Calculations on a surface Hf atom (bonded to 6 O, and to N of the adsorbate; 1.5 Å below the adsorbate-free surface's top heavy atom) beside intact adsorbed HfCp(NMe2)3 on hydroxylated monoclinic HfO2(-111), with 2.3 terminal OH and 2.3 bridging OH per nm² (coverage 0.76 per nm²) with r2SCAN ΔSCF on r2SCAN+rVV10 geometries (remark: its lab check passed, but had no case like this; its calibration, in a metal, may not carry over; less sure for a transition metal in a compound) yield a Hf 4f7/2 binding energy (referenced to the vacuum level of the adsorbate-free surface, calibrated to one measured line) of 21.45 eV.